Simulation summary

DFT-HSE06 predicts that a Si-on-Hf substitution adjacent to a W-on-Hf substitution in monoclinic hafnia (P21/c, monoclinic) (most stable geometry for each charge state) (remark: not checked against measurements) has a (2+/1+) double donor level above the valence band of 3.16 eV, a rate of change with pressure of ET − EV for the (+2/+1) level of 8 meV/GPa and a pressure coefficient of EC − ε(+2/+1) of -8 meV/GPa.

DD-RSH-CAM gives a Bi-on-Be substitution in wurtzite beryllia (remark: spin-orbit coupling matters here, and is left out; the host's gap may be too wide) a (0/1-) acceptor level above the valence band of 8.13 eV, a (0/1-) acceptor level below the conduction band of 3.53 eV, a (1-/2-) double acceptor level above the valence band of 8.99 eV, a (1-/2-) double acceptor level below the conduction band of 2.67 eV, a (2-/3-) triple acceptor level above the valence band of 9.26 eV and a (2-/3-) triple acceptor level below the conduction band of 2.40 eV.

DFT-HSE06 predicts that Si_Ge in a puckered GeS single layer without substrate (remark: the defect holds the carrier little better than the perfect sheet does; an unsure charge correction; such values missed their lab check) has a (0/2-) transition level above the valence band of 2.55 eV, a (0/2-) transition level below the conduction band of -0.09 eV and a position of the 0/-2 defect transition level relative to E_vac of -3.04 eV.

DFT-r2SCAN gives a vacancy of S in zinc-blende ZnS (F-43m) (net spin 1 μB at charge -1 and 0 μB at charge -2) (remark: this method missed its lab check) a (1-/2-) double acceptor level above the valence band of 2.55 eV and a (1-/2-) double acceptor level below the conduction band of 0.16 eV.